First-principles data

TlGa3As4 in I-42m by r2SCAN meta-GGA → density 6.05 g/cm³, energy above competing phases 41 meV/atom, cohesive energy 3.07 eV/atom
Ba2Nd2Zn2H in I-4 by r²SCAN+rVV10 (remark: 4f levels left out) → theoretical band gap 0.00 eV
Ag7MgAl7TcF32 in P1 by r2SCAN meta-GGA (remark: the magnetic order is undecided) → largest atomic moment 3.40 μB, magnetisation 0.10 T, lead of parallel spins over the best other order 0.0 meV per magnetic atom
Ni3Pd in P63/mmc by r2SCAN meta-GGA → formation energy 0.07 eV per atom